Calculated properties

When substitutional Ru on Al sites at the θ-CuAl2 (101)[010] symmetric tilt boundary (areal solute density 1.08 atoms/nm²) is calculated with GGA-PBEsol (remark: not checked against measurements; a lower structure of the clean boundary exists), the lowest segregation energy relative to the same kind of site in bulk CuAl2 (negative if bound) is -0.56 eV.